{"compound": "Al3Nb", "space_group": "I4/mmm", "system": "stoichiometric crystal, D022 structure", "method": "PBEsol + transition-state theory with r²SCAN vibrations", "remark": "the same calculation in r2SCAN missed its lab check on diffusion in compounds; leaves out a mechanism that could be faster; a lower path may exist", "in-plane (basal) diffusion activation energy Q of Nb at 300 °C (net atomic transport, not tracer) [eV]": 4.70, "common logarithm of the basal-plane net-transport diffusivity (not the tracer value) of niobium in cm²/s at 100 °C": -63.7, "common logarithm of the basal-plane net-transport diffusivity (not the tracer value) of niobium in cm²/s at 300 °C": -41.6, "common logarithm of the basal-plane net-transport diffusivity (not the tracer value) of niobium in cm²/s at 400 °C": -35.4}